the transition state of the gas-phase ligand exchange Cu(iPr-amd) + SiH2Cl2 → CuH + SiHCl2N(C(CH3)(NCH(CH3)2))(CH(CH3)2) (singlet path; iPr-amd: N,N'-diisopropylacetamidinate) was studied in ωB97X-D3(BJ), where its breaking copper–nitrogen bond distance equals 1.88 Å, its Mayer bond order for the Cu-N bond being cleaved equals 0.69, its breaking silicon–hydrogen bond distance equals 1.69 Å, its Mayer bond order for the Si-H bond being cleaved equals 0.42, its bond-forming Cu···H distance equals 1.55 Å and its Mayer's bond order for the nascent copper-hydrogen bond equals 0.46.

Within ωB97X-D3(BJ), the product complex of the gas-phase silylation Cu(iPr-amd) + SiH2Cl2 → Cu(SiHCl2) + HiPr-amd (singlet; HiPr-amd: N,N'-diisopropylacetamidine, iPr-amd: N,N'-diisopropylacetamidinate) is found to have a Cu–N separation for the bond that undergoes scission in the reaction of 1.96 Å, a bond order (Mayer) of the Cu–N bond broken on going from reactants to products of 0.53, a H–Si separation for the bond that undergoes scission in the reaction of 5.90 Å, a bond order (Mayer) of the H–Si bond broken on going from reactants to products of 0.00, a r_Cu–Si (bond formed during the reaction) of 2.24 Å and a Cu-Si Mayer bond order (bond formed by the reaction) of 0.97.

Within ωB97X-D3(BJ), the gas-phase ligand exchange Cu(iPr-amd) + BCl3 → CuCl + BCl2N(C(CH3)(NCH(CH3)2))(CH(CH3)2) (iPr-amd: N,N'-diisopropylacetamidinate) is found to have a bond length r(Cu–N) (reactant 1, reacting bond) of 2.02 Å, a Cu–N Mayer bond order in the first reactant (reacting bond) of 0.97, a Hirshfeld stockholder charge of the first reactant's copper atom of 0.36 e, a B–Cl bond length (reacting bond, second reactant) of 1.74 Å, a Mayer's bond order for the reacting boron-chlorine bond in the second-listed reactant of 1.33 and a net atomic charge of B in the second reactant from Hirshfeld analysis of 0.16 e.